DFT (PBEsol) predicts that Pb4SOSeTe [P2/m] has a volume of 27.5 Å³/atom.